Computed values

[ωB97M-V//ωB97X-D3(BJ)] gas-phase dissociative electron attachment e⁻ + Ru(CO)3(NCMe) → Ru(CO)2(NCMe)⁻ + CO, NCMe: acetonitrile (remark: not checked against measurements): minimum energy thermochemically required for the reaction at 0 K = 0.08 eV
[PBEsol on HSE06 geometries] w-AlN, (O_N + Ti_Al) complex, charge 0, spin 1, about Cs symmetry, nucleus: Al with 4 N at 1.85 to 1.90 Å, 3.19 Å from the atom with the most spin (remark: the isotropic part lacks core polarization): ²⁷Al Fermi contact coupling A_iso = 5.10 MHz, b(²⁷Al) = (A∥ − A_iso)/2 = -0.46 MHz
[r2SCAN+rVV10] NH2 adsorbed on fluorinated α-Al2O3(0001), with 5.1 terminal F and 5.1 bridging F per nm², coverage 0.73 per nm², intact: minimum N-Al distance between adsorbate N and surface Al = 1.97 Å, largest change in N-H bond length on adsorption = -0.006 Å
[HSE06] baddeleyite (ZrO2), Mn_Zr, charge -1, spin 2, about C1 symmetry, nucleus: Mn with 6 O at 1.89 to 2.28 Å, part of the defect and with the most spin (remark: transition-metal guests' couplings missed their lab check; the orbital term is left out, and may be large): A_iso(⁵⁵Mn) = -127 MHz, axial hyperfine constant b(⁵⁵Mn) (A∥ = A_iso + 2b) = 30.4 MHz
[r2SCAN] Hf at the Σ7 (321)[-111] symmetric tilt grain boundary in bcc Mo, solute swapped for a Mo atom 3.6 Å from the plane of the boundary, one per 0.93 nm² of boundary area (remark: this method missed its lab check): segregation energy from substitutional solution in bulk molybdenum (negative when the solute is bound) = 0.04 eV
[PBEsol on r2SCAN+rVV10 geometries] Ga-doped rutile TiO2 with 1 Ga replacing Ti and 1 interstitial Li per 16 formula units, most stable ordering identified (Cm), optimized at zero stress, undistorted rutile axes labeled so that a ≤ b (remark: not checked against measurements; the rutile cell can't hold a distortion that may lower it): mean Born dynamical charge of oxygen in the a direction = -2.85 e, mean Born effective charge Z*bb of O = -2.88 e, mean Z*cc(O) = -3.54 e, mean Born dynamical charge of lithium in the a direction = 1.21 e, mean Born effective charge Z*bb of Li = 1.03 e, mean Z*cc(Li) = 1.13 e
[HSE06 on r2SCAN geometries] a-GaZnO (Ga:Zn = 1:2), O vacancy with one H 2.9 Å away (charge 0; as H on metal; the missing O was bonded to 1 Ga and 3 Zn; the metals nearest to the vacant site are Zn at 1.7 Å, Zn at 1.9 Å, Ga at 3.4 Å, Zn at 3.4 Å and Ga at 3.6 Å) (remark: not checked against measurements; a learned potential made the glass; this form is never the stable one in HSE06): second-moment width √M2 of the full In, Ga and H ESR hyperfine envelope = 1.4 mT, standard deviation of the full EPR spectrum due to In, Ga and H hyperfine splittings excluding the largest-contributing nucleus = 1.1 mT, spin PR (fraction of the ~160-atom supercell) = 0.039
[PBEsol (partly with r2SCAN force constants) + T-matrix and Boltzmann transport] B1 MgO, Ti_Mg, q = +1, S = 1/2, n_def = 1 × 10²⁰ cm⁻³, no scattering by free electrons or holes (remark: the same calculation in r2SCAN missed its lab check on dopants that give free carriers; leaves out scattering by the defect's spin or reorientation; sensitive to a small gap between the defect's levels): LTC at room temperature with the defect modelled solely by its mass difference ΔM = 48.6 W/m·K
[r2SCAN+rVV10] hydroxylated (101) face of α-cristobalite SiO2 with 4.9 OH nm⁻² present as single silanols, band of the rock of CH3 bonded to Si (mixed with the antisymmetric Si-C stretch of CH3 bonded to Si; the 3rd highest in wavenumber of 3 such; 2 modes per cell) at the reacting site before the step O-SiMe3* + SiCl4 → O-SiCl3* + SiMe3Cl (earlier: SiMe3(NMe2) binds at O-H and loses NMe2 as HNMe2), in-plane cell area of 1.6 nm² (remark: such values missed their lab check in r2SCAN+rVV10; less sure, as it couples to atoms that were held): mean harmonic wavenumber weighted by IR intensity = 666 cm^-1, harmonic wavenumber with deuterium substituted for hydrogen = 502 cm^-1
[r2SCAN+rVV10] a free-standing (10-10) film of 10 cation layers cut from α (corundum, R-3c) Ga2O3, indexed on a 5.0 × 5.0 × 13.4 Å cell, with 7 H2O taken up on each face per 67 Å² cell (remark: not checked against measurements; some molecules are loosely bound and turn easily; sensitive to the arrangement of H): average bond distance in metal layer 7 counting from the face with the higher vacuum energy = 1.983 Å, average bond distance in metal layer 8 counting from the face with the higher vacuum energy = 1.983 Å, average bond distance in metal layer 9 counting from the face with the higher vacuum energy = 1.978 Å, average bond distance in metal layer 10 counting from the face with the higher vacuum energy = 1.975 Å
[r2SCAN] a-InGaO (In:Ga = 1:1), Ga atom (neighbours O at 1.82, 1.83, 1.88 and 1.90 Å; nearest metal Ga at 2.84 Å; 2.56 Å from the defect) at interstitial H (charge +1; as a hydroxyl; nearest metals Ga at 2.4 Å, Ga at 2.5 Å, Ga at 2.5 Å, Ga at 2.6 Å and In at 3.2 Å) (remark: such values missed their lab check; a learned potential made the glass): ⁷¹Ga quadrupole coupling constant (C_Q) = 18.4 MHz, electric field gradient asymmetry parameter = 0.45
[DD-r2SCAN] 4H-SiC (space group P63mc, no. 186), (B_C + V_Si) complex, on a hexagonal Si lattice site and a quasi-cubic C lattice site, total spin moment 0 μB in the +3 charge state and 1 μB in the +2 charge state (remark: it has rearranged away from the named sites; the spin is unsure; may be a broken-symmetry spin state; one charge is never the lowest (negative U)): (2+/3+) CTL above the VBM = 0.85 eV, (2+/3+) CTL below the CBM = 2.65 eV